DFT results

We ran vdW-DF2 on rhombohedral SiSbTe3 (R-3) and found that its electron effective mass m* is 0.12 m₀.

When a 2D sheet of monoclinic ordered Hf0.25Zr0.75S2 (P2/m) (2-layer) is calculated with DFT-LDA (remark: doubtful), the electron effective mass m* is 0.49 m₀.

We ran rVV10 on a 2D sheet of β-TeI (1 layer thick) and found that its electron effective mass m* is 0.34 m₀.

We ran r2SCAN+SOC on BeCdSe2 (Pmn21) and found that its electron effective mass m* is 0.18 m₀.

We ran DFT (PBEsol) on orthorhombic HfGeSi2O8 (Cmm2) and found that its electron effective mass m* is 0.43 m₀.

When rhombohedral PbNa2GeCl6 (R3) is calculated with vdW-DF3-opt2 (remark: doubtful), the electron effective mass m* is 0.92 m₀.

When PtOF2 (Pca21) is calculated with HSE06+D3, the electron effective mass m* is 1.54 m₀.

We ran DFT (PBEsol) on monoclinic Cd3MgS2Te2 (Cm) and found that its electron effective mass m* is 0.11 m₀.

When a sheet of Te2As2S (R-3m) (3 layers) is calculated with HSE06+D3, the electron effective mass m* is 0.09 m₀.

We ran r2SCAN meta-GGA on tetragonal Na4Ba4SeS3F4 (I4mm) and found that its electron effective mass m* is 0.41 m₀.

We ran r2SCAN+D4 on InAl2P2As (I-4m2) (remark: doubtful) and found that its electron effective mass m* is 0.33 m₀.

When triclinic Ga3AlPAs2Sb (P1) is calculated with DFT (PBEsol) (remark: doubtful), the electron effective mass m* is 0.07 m₀.

When triclinic RaI4 (P-1) is calculated with OFR2 (remark: doubtful), the electron effective mass m* is 0.60 m₀.

We ran optB88-vdW on Sn2PtSe6 (P-31m) (remark: doubtful) and found that its electron effective mass m* is 0.13 m₀.

When monoclinic Ga2Al3InSe5S (Cm) is calculated with mBJ (remark: doubtful), the electron effective mass m* is 0.47 m₀.

We ran rev-vdW-DF2 on Mg2Ga2S5 (C2/m) and found that its electron effective mass m* is 0.20 m₀.

We ran DFT (PBEsol) on orthorhombic GaAgSe2 (Pna2_1) and found that its electron effective mass m* is 0.05 m₀.

When trigonal ZnMgSrF6 (P312) is calculated with r2SCAN meta-GGA, the electron effective mass m* is 0.55 m₀.

When a sheet of SbSeCl (R-3m) (5 layers) is calculated with HSE06+D3, the electron effective mass m* is 0.19 m₀.

We ran TASK on tetragonal Rb2TeCl4I2 (I4/m) and found that its electron effective mass m* is 0.95 m₀.

When Rb2KNaPb4Sb4 (Cm) is calculated with r2SCAN meta-GGA (remark: doubtful), the electron effective mass m* is 0.24 m₀.

When monoclinic Cd6S5Se (Cm) is calculated with DFT-LDA, the electron effective mass m* is 0.10 m₀.

We ran r2SCAN+D3(BJ) on a sheet of ZnAs2F12 (P-1) (1 layer) and found that its electron effective mass m* is 0.73 m₀.

When orthorhombic Na3H2I (Immm) is calculated with HISS, the electron effective mass m* is 0.46 m₀.

We ran rVV10 on monoclinic ScSb3Se4Te2 (Pm) (remark: doubtful) and found that its electron effective mass m* is 0.25 m₀.

We ran DFT (PBEsol) on Fr2ScAgCl6 (Fm-3m) (remark: doubtful) and found that its electron effective mass m* is 5.96 m₀.

When monoclinic BiLiSrTe3 (P2_1/m) is calculated with r2SCAN meta-GGA, the electron effective mass m* is 0.23 m₀.

When monoclinic Ag6AsPSe8 (Pm) is calculated with r2SCAN meta-GGA, the electron effective mass m* is 0.17 m₀.

When monoclinic Ge3C5 (Cm) is calculated with DFT (PBEsol), the electron effective mass m* is 0.45 m₀.

We ran r2SCAN meta-GGA on monoclinic Hf3Ba2O8 (C2/m) and found that its electron effective mass m* is 0.72 m₀.

When monoclinic In2Zn2AgNaS6 (Pm) is calculated with MVS, the electron effective mass m* is 0.24 m₀.

When rhombohedral InYSe2 (R3m) is calculated with r2SCAN meta-GGA, the electron effective mass m* is 0.49 m₀.